DFT results

## ordered Cd0.25Zn0.75S0.5Te0.5 (space group Cmm2)
r2SCAN results
volume: 25.3 Å³ per atom

## In3GaTe2Se2 (space group P3m1)
r²SCAN+rVV10 results
remark: without LO-TO splitting
top optical phonon: 251 cm⁻¹

## vacancy-ordered double perovskite Cs2SnCl6
LDA results
calculated band gap: 2.22 eV
measured: band gap 3.9 eV (vacancy-ordered double perovskite)

## LiCu2Al2 (space group P4/nmm)
r2SCAN results
calculated band gap: 0.00 eV